Task: estimate the DD-PBE0 on HSE06 geometries result for an arsenic-on-germanium substitution (As_Ge) in rutile GeO2 [P42/mnm, #136] (charge 0, spin 1/2, about D2h symmetry, nucleus: Ge with 6 O at 1.87 to 1.92 Å, 2.9 Å from the atom with the most spin, mean of 2 alike) (remark: this charge is never the stable one).
Answer: net spin within the atom's Voronoi cell 0.006 electrons

Task: estimate the ωB97M-V//ωB97X-D3(BJ) result for the protolytic elimination of HCl from SiH2ClOH + H2O to form SiH2(OH)2 in the gas phase.
Answer: ΔH_rxn at 298 K -6.9 kJ/mol, Gibbs free energy of the products relative to the reactants at 100 °C and 1 bar -1.6 kJ/mol, Gibbs free energy of the products relative to the reactants at 200 °C and 1 bar -0.3 kJ/mol, Gibbs free energy of the products relative to the reactants at 300 °C and 1 bar 0.9 kJ/mol and Gibbs free energy of the products relative to the reactants at 400 °C and 1 bar 2.0 kJ/mol

Task: estimate the HSE06 result for interstitial K near the interface of HfO2/SiO2 on Si(001) (model 2) (3.2 Å into the amorphous SiO2 from interface 4, the lower (001) face of Si against SiO2, bonded to 5 O at charge +1) (remark: one site in one model).
Answer: total spin magnetic moment (q = +1) 0.00 μ_B, shortest bond distance from the K atom, to a neighbouring O, charge state +1 2.758 angstrom and partial charge of the potassium atom from intrinsic atomic orbitals, charge state +1 0.90 e

Q: What does r2SCAN give for an In atom (bonded to 6 O; 3.59 Å from the defect) at an O vacancy (charge +2; the missing O was bonded to 3 Ga; nearest metals Ga at 1.9 Å, Ga at 2.2 Å, Ga at 2.8 Å, Ga at 3.0 Å and Ga at 3.3 Å) in amorphous In-Ga oxide (In:Ga = 1:5) (remark: not checked against measurements; a learned potential made the glass; includes a lasting rearrangement of the glass; without the cell's charged background, about 0.2 eV higher per unit of positive charge; with the core hole its sign may differ)?
A: The In 1s XPS binding energy shift (initial-state approximation) referenced to the mean of all In sites in the defect-free film is -0.47 eV and the initial-state In 1s core-level binding energy shift relative to the same atom in the defect-free structure is -0.27 eV.

Q: What does r2SCAN+rVV10 on rev-vdW-DF2 geometries give for an ordered monolayer of the phosphonic acid C4H11O3P (R-PO(OH)2 → RPO3* + H2, R = butyl) on pristine (110) facet of Ta (4.35 molecules per nm², 1 per cell) (remark: not checked against measurements)?
A: The average reaction energy per adsorbate (uncoated surface and gas as reference, negative = favourable) is -4.40 eV and the work function of the unfunctionalized surface is 5.01 eV.

Q: What does r2SCAN+rVV10 give for the band of the wag of BH2 bonded to two Ge (one mode per cell) at the reacting site after the step B2H6(g) → BH3* + BH3(g) (at the two atoms of one dimer (bare Ge and bare Ge)) on otherwise H-covered Ge(001)-2×1 (2.6 nm² cell) (remark: the product may have lower forms)?
A: The harmonic vibrational wavenumber ν̃ is 731 cm⁻¹ and the vibrational wavenumber in the harmonic approximation with hydrogen exchanged for deuterium is 556 cm⁻¹.

Task: estimate the r2SCAN result for a tin-on-aluminum substitution (Sn_Al) in rhombohedral LaAlO3 (in its lowest form at each charge) (remark: one charge would lose its carrier to a band; not checked against measurements).
Answer: transition level ε(-1/+1) measured from the VBM 4.50 eV

Q: What does r2SCAN+rVV10 give for the band of the skeletal bend at C bonded to Mo and O (mixed with the skeletal bend at Mo bonded to three Al and five C; the 2nd highest in wavenumber of 4 such; 4 modes per cell) at the reacting site after the step Mo(CO)6 → Mo(CO)5* + CO* on bare Al(111) (1.1 nm² cell) (remark: such values missed their lab check in r2SCAN+rVV10; the product may have lower forms)?
A: The harmonic vibrational frequency of the band's lowest mode is 471 cm⁻¹ and the highest harmonic frequency in the band is 509 cm⁻¹.

Task: estimate the HSE06-D3(BJ)//r2SCAN+rVV10 with a ωB97M-V cluster correction result for the etch step (*N)2(*NH)SiF + HCl(g) → (*N)2SiClF···*NH2 (HCl adding across the Si-N back bond (to *NH)) on β-Si3N4(0001) surface with 6.0 OH groups and 6.0 NH groups per nm² (1.50 nm² cell) (remark: r2SCAN+rVV10 missed its lab check on barriers; the surface is metastable, as it has a lower form).
Answer: energy barrier from the adsorbed reactants to the transition state 1.26 eV

Task: estimate the r2SCAN-D4/SMD//B3LYP-D4 result for aqueous-phase Si–H bond breaking induced by the NH2O⁻ ion in the Si native-oxide model cluster Si(OSiH3)3–H (3 further explicit waters, etchant at 1 mol/L, associative path) (remark: this method missed its lab check; the change with temperature is unreliable).
Answer: log10 of the pseudo-first-order Eyring rate constant per bond in s⁻¹ at 80 °C and 1 mol/L etchant 6.9

Q: What does rev-vdW-DF2 give for an ordered monolayer of the alcohol C8H18O (R-OH → RO* + ½ H2, R = octyl) on pristine (111) facet of Ni (4.81 molecules per nm², 1 per cell) (remark: not checked against measurements)?
A: The average reaction energy per adsorbate (uncoated surface and gas as reference, negative = favourable) is -1.17 eV, the ΔE_rxn per unit area (vs uncoated surface + gas, negative if exothermic) is -5.6 eV/nm² and the work function of the unfunctionalized surface is 5.36 eV.

Q: What does RPBE//rev-vdW-DF2 give for adsorbed AlHI → adsorbed AlI + adsorbed H on η2-CuAl(001) with Al/Cu termination, lattice axes labelled so that b < c < a?
A: The forward barrier Ea,fwd, referenced to the adsorbed reactant is 0.70 eV.

Task: estimate the r2SCAN+rVV10//rev-vdW-DF2 result for the surface reaction CH2CHCH2_ads → CH2CHCH_ads + H_ads on CoSi2(110), Co/Si termination (remark: the same calculation in rev-vdW-DF2 missed its lab check).
Answer: forward barrier Ea,fwd, referenced to the adsorbed reactant 0.62 eV

Q: What does r2SCAN give for an In atom (bonded to 4 O; to 5 O without the defect; 2.88 Å from the defect) at an O vacancy (charge +2; the missing O was bonded to 1 In, 1 Ga and 1 Zn; nearest metals Zn at 2.4 Å, Ga at 2.8 Å, In at 2.9 Å, Ga at 3.1 Å and Ga at 3.2 Å) in amorphous In-Ga-Zn oxide (In:Ga:Zn = 1:2:1) (remark: such values missed their lab check, which had only other elements; a learned potential made the glass; the sign means little, as η is near 1)?
A: The QCC C_Q for In-115 is -193 MHz and the EFG asymmetry parameter η is 0.92.

Task: estimate the r2SCAN+rVV10//rev-vdW-DF2 result for MoO2Br2* dissociation into MoOBr2* and O* on Si-terminated Mo3Si(110) with 17.7 preadsorbed Mo atoms per nm² (1.35 nm² cell) (remark: the same calculation in rev-vdW-DF2 missed its lab check on clean surfaces' barriers; it may split as it lands; the barrier may be too high, as the path starts above the reactants' lowest state).
Answer: forward barrier Ea,fwd, referenced to the adsorbed reactant 0.47 eV

Task: estimate the r2SCAN with half a core hole result for an O atom (of a hydroxyl; neighbours Zn at 1.96 Å (which has 5 O), Ga at 2.10 Å (5 O), Zn at 2.40 Å (5 O); H at 0.973 Å; 0.97 Å from the defect) at interstitial H (charge +1; as a hydroxyl; nearest metals Zn at 2.4 Å, Ga at 2.7 Å, Zn at 2.8 Å, Ga at 2.8 Å and Zn at 2.9 Å) in amorphous InGaZnO4 of low density (5.53 g/cm³) (1 eV broadening, energy scale calibrated to ZnO's measured peak) (remark: such values missed their lab check; a learned potential made the glass).
Answer: E_onset (O K-edge, σ = 0.25 Mb) 533.81 eV, spectral centroid Ec of the oxygen K-edge absorption in the range 528 to 548 eV 540.09 eV, X-ray absorption peak energy Ep (O K edge, 1st of 2 peaks) 535.6 eV and O K-edge absorption peak energy (2nd of 2 peaks) 540.3 eV

Task: estimate the LAK on r2SCAN geometries result for a Ga atom (bonded to 5 O; 3.47 Å from the defect) at an O vacancy holding two H (charge 0; as two H on metals; the missing O was bonded to 1 In, 1 Ga and 1 Zn; nearest metals Ga at 1.7 Å, Zn at 2.1 Å, In at 2.3 Å, Ga at 3.3 Å and Ga at 3.7 Å) in amorphous multicomponent oxide with In, Ga and Zn cations in a mole ratio of 1:4:1 (remark: such values missed their lab check; a learned potential made the glass).
Answer: quadrupole interaction constant C_Q of the ⁷¹Ga nucleus 23.7 MHz

Task: estimate the harmonic transition-state theory on optB88-vdW//rev-vdW-DF2 result for the reaction SiClCH3* → CH3* + SiCl* on Si/Ti-terminated C54-TiSi2(131) (axes a < b < c) (remark: the same calculation in rev-vdW-DF2 missed its lab check on barriers).
Answer: log10 kf(200 °C) in s⁻¹ -1.8, log10 kf(300 °C) in s⁻¹ 0.7, log10 kf(400 °C) in s⁻¹ 2.4 and log10 of the backward rate constant in site⁻¹ s⁻¹ at 300 °C and unit coverages 2.7

Q: What does PBEsol give for a single Ti adatom on Cu(100) under 3% of biaxial tension (remark: the same calculation in r2SCAN+rVV10 missed its lab check on metal adatoms)?
A: The Ead, free-atom reference (negative for exothermic adsorption) is -4.216 eV.

Task: estimate the HSE06 on r2SCAN geometries result for an O atom (bonded to 1 Ga and 3 Zn; 3.66 Å from the defect) at interstitial H (charge -1; as a hydroxyl; nearest metals Zn at 2.3 Å, Zn at 2.4 Å, Ga at 2.6 Å, Zn at 2.6 Å and In at 3.0 Å) in amorphous multicomponent oxide with In, Ga and Zn cations in a mole ratio of 1:3:6 (remark: such values missed their lab check; a learned potential made the glass; metals trap two of the electrons, and in HSE06 such forms are almost never as stable as charge +1; includes a lasting rearrangement of the glass).
Answer: ¹⁷O quadrupolar coupling constant C_Q -3.27 MHz

Q: What does HSE06 on r2SCAN geometries give for an O atom (bonded to 1 In and 2 Ga; 2.91 Å from the defect) at an O vacancy holding one H (charge -1; as H on metal; the missing O was bonded to 2 In and 2 Ga; nearest metals Ga at 1.8 Å, In at 2.3 Å, In at 2.6 Å, Ga at 3.4 Å and Ga at 3.5 Å) in amorphous In-Ga oxide (In:Ga = 3:1) (remark: such values missed their lab check; a learned potential made the glass; the structure isn't a minimum in HSE06; it may ionize in a larger cell; metals trap two of the electrons, and in HSE06 such forms are almost never as stable as charge +1; includes a lasting rearrangement of the glass)?
A: The ¹⁷O quadrupolar coupling constant C_Q is 4.02 MHz.

Task: estimate the PBEsol with a finer k-mesh on r2SCAN+rVV10 geometries result for a short-circuited Mo(111)/Hf0.5Zr0.5O2(001)/Mo(111) capacitor with a polar Pca2_1 film (8 cation planes thick, ordered alloy, bcc Mo strained to fit the film, abrupt single-domain model, polarization counted from cubic fluorite) (remark: the same calculation in HSE06 missed its lab check; the electrode is strained by up to 6.3%; an electrode reconstructed).
Answer: conduction-band offset from the electrode Fermi level (P away from the interface) 1.08 eV, Schottky barrier for electrons ΦBn (P toward the contact) 2.09 eV and hole barrier Φh at the interface with positive bound polarization charge 1.97 eV

Task: estimate the r2SCAN+rVV10//rev-vdW-DF2 result for solid Os(C6H8)(C6H6) (C6H8 has SMILES C1=CCCC=C1) (molecular crystal, space group P212121, 4 formula units per primitive cell, hypothetical packing copied from the Ru analogue) (remark: the same calculation in rev-vdW-DF2 missed its lab check on differences between like compounds).
Answer: heat of sublimation at 298 K 102.9 kJ/mol

Task: estimate the HSE06 result for the silicon–oxygen complex (Si_As–O_As) in GaAs (charge -1, spin 1/2, about C1 symmetry, nucleus: Ga with 4 As at 2.45 to 2.46 Å, 4.05 Å from the atom with the most spin, the higher in isotropic coupling's size of 2 such) (remark: this charge is never the stable one; the isotropic part lacks core polarization).
Answer: ⁶⁹Ga A-tensor eigenvalue of least magnitude 137 MHz, ⁶⁹Ga A-tensor eigenvalue of intermediate magnitude 139 MHz and ⁶⁹Ga principal hyperfine coupling constant (largest in magnitude) 156 MHz

Q: What does r2SCAN give for beryllium diffusion by exchange with a vacancy in hexagonal Ti2AlN [P63/mmc, #194] (on Al's site, paired with a vacancy of Al) (remark: this method missed its lab check)?
A: The activation energy of diffusion at a fixed vacancy concentration is 0.82 eV.

Q: What does PBEsol on r2SCAN geometries give for a potassium-on-molybdenum substitution (K_Mo) in cubic Mo3Al [Pm-3n, #223] (rich limits set by the pure elements or spontaneous vacancies, ignoring other compounds) (remark: not checked against measurements)?
A: The solution energy of K under Mo-rich conditions, relative to bulk K is 6.84 eV and the solution energy of K under Al-rich conditions, relative to bulk K is 6.52 eV.

Task: estimate the r2SCAN ΔSCF on r2SCAN+rVV10 geometries result for a C atom (in C4H10AlO; bonded to H, O and 2 C) of reacted AlMe2(OiPr) (split into C4H10AlO (on Ga and N) and CH3 (on Ga)) on bare GaN (10-10) substrate (coverage 1.01 per nm²) (remark: not checked against measurements; other products may be lower).
Answer: C 1s XPS chemical shift vs. C bonded to H, O and 2 C in gaseous dimethylaluminium isopropoxide -0.26 eV, initial-state part of the C 1s shift (relative to C bonded to H, O and 2 C in gaseous AlMe2(OiPr)) 1.03 eV and ΔEFS, final-state contribution to the C 1s BE shift relative to C bonded to H, O and 2 C in gaseous DMAI -1.29 eV

Q: What does ωB97M-V//ωB97X-D3(BJ) give for the gas-phase dissociative electron attachment e⁻ + VH(NHMe)3 → VH(NHMe)2⁻ + NHMe (remark: not checked against measurements; unsure, as CCSD(T) disagrees)?
A: The minimum energy thermochemically required for the reaction at 0 K is 2.28 eV.

Task: estimate the DD-PBE0 on HSE06 geometries result for the yttrium–aluminum complex (Y_Zr–Al_Zr) in HfZrO4 [Pc, #7] (polar orthorhombic phase, Hf and Zr in alternate (001) planes, charge -1, spin 1/2, about C1 symmetry, nucleus: O with 1 Al at 1.91 Å, 1 Hf at 2.30 Å and 1 Y at 2.58 Å, with the most spin) (remark: this charge is never the stable one).
Answer: ¹⁷O isotropic hyperfine coupling constant -46.4 MHz, anisotropic part b of the ¹⁷O hyperfine interaction (A∥ = a_iso + 2b) -110 MHz, electric quadrupole interaction constant eQV_zz/h of O-17 -11.6 MHz and net spin within the atom's Voronoi cell 0.716 electrons

Task: estimate the r2SCAN+rVV10 result for the reaction Pd* + 2 Cl* + HI(g) → Pd vacancy + PdClI(g) + HCl(g) at a top Pd atom (originally bonded to 4 Cl) on α-PdCl2(110) surface (1.55 nm² cell) (remark: this method missed its lab check on which materials etch; another spin state is close in energy).
Answer: overall reaction energy, normalised to the number of atoms removed 4.65 eV

Task: estimate the rev-vdW-DF2 on r2SCAN+rVV10 geometries result for one Re atom on free-standing monolayer 1H-MoSe2 with a vacancy of one Mo and all its six Se neighbours (remark: the same calculation in r2SCAN+rVV10 missed its lab check; includes a lasting relaxation of the sheet; the empty opening is metastable; a lower state that displaces an atom of the sheet isn't counted).
Answer: E_bind at the most favourable binding site, free-atom reference, positive when bound 7.81 eV and most favorable site energy, adatom on the perfect sheet as reference -6.41 eV

Q: What does HSE06 ΔSCF on r2SCAN+rVV10 geometries give for a surface Zn atom (bonded to 3 O, and to O of the adsorbate; 1.2 Å below the adsorbate-free surface's top heavy atom) beside the adsorbed product of the step O-Sn(OMe)3* + H2O → O-Sn(OH)(OMe)2* + MeOH (earlier: Sn(OMe)4 monomer binds at O-H and loses OMe as MeOH) on hydroxylated w-ZnO(0001) with a bridging OH coverage of 5.6 nm⁻² (coverage 0.92 per nm²) (remark: its lab check passed, but had no case like this; the slab has an unscreened polarization field; the slab's own field lowers the top's lines by roughly 0.2 eV against the substrate's; its calibration, in a metal, may not carry over; the product may have lower forms)?
A: The EB(Zn 2p3/2) (adsorbate-free surface E_vac = 0, calibrated to one experimental line) is 1024.44 eV.